We ran BLYP on the cesium scandium iodide Cs2ScI5 in P4/mmm, #123 and found that its volume is 59 Å3/atom.
We ran HSE06 hybrid DFT on Ir2Sn2SeS in Pc, #7 (biaxial ε∥ = -2.4%, (010) plane) and found that its longest S–X distance (X = first-shell neighbor) is 2.617 Å and its out-of-plane strain ε⊥ for the (010) orientation is 1.405 %.
When TaAu3 intermetallic in Pmmn, #59 is calculated with vdW-DF2, the formation enthalpy is 0.1 eV/atom.
We ran LDA+U on LiLa2FeO6 in R-3 (-0.75% uniaxial strain along [0001]) (remark: not the ground state) and found that its volume is 11 Å3/atom.
When BeNa2GeO4 in I-4 is calculated with SevenNet-0 (machine-learned potential), the isotropic shear modulus μ (Hill approximation) is 39.30 GPa, the Hill Young's modulus EH is 101.2 GPa, the C11 is 162.4 GPa, the C12 is 47.44 GPa, the C13 is 64.70 GPa and the C33 is 77.54 GPa.
We ran r2SCAN meta-GGA on the lead tin mercury selenide PbSn2HgSe4 in Imma, #74 (Imma ordered phase, 46% dissimilar pairs) (remark: doubtful) and found that its density of states within about 0.4 eV of the Fermi energy is 0.271 states/eV per atom.
We ran DFT (PBEsol) on Y2HfScZn12 intermetallic in P-6m2, #187 and found that its density of states within about 0.4 eV of the Fermi energy is 0.444 states/eV per atom.
We ran HSE06 hybrid DFT on Mn3Sn intermetallic in Fm-3m, #225 (under uniaxial strain of -4.5% in the [001] direction) (remark: not the ground state) and found that its net magnetic moment μ is 3.1 μB per atom.